Calculated properties

Task: estimate the HSE06 on r2SCAN geometries result for an In atom (bonded to 5 O; to 6 O without the defect; 2.50 Å from the defect) at an O vacancy (charge +2; the missing O was bonded to 4 In and 1 Ga; nearest metals Ga at 2.2 Å, In at 2.2 Å, In at 2.4 Å, In at 2.5 Å and In at 2.6 Å) in amorphous ternary oxide containing indium and gallium in a mole ratio of 3 to 1 (remark: such values missed their lab check, which had only other elements; a learned potential made the glass; includes a lasting rearrangement of the glass).
Answer: ¹¹⁵In NMR quadrupolar coupling parameter C_Q -73 MHz